{"compound": "wurtzite zinc oxide", "space_group": "P6_3mc", "system": "Vac_Zn–Mg_Zn, charge +1, spin 3/2, about Cs symmetry, nucleus: Zn with 4 O at 1.94 to 2.00 Å, 2.0 Å from the atom with the most spin, mean of 2 alike, the higher in isotropic coupling's size of 2 such", "method": "HSE06", "remark": "the isotropic part lacks core polarization", "isotropic part of the zinc-67 hyperfine coupling [MHz]": -6.36, "axial component (A∥ − A_iso)/2 of the ⁶⁷Zn hyperfine tensor [MHz]": -0.62}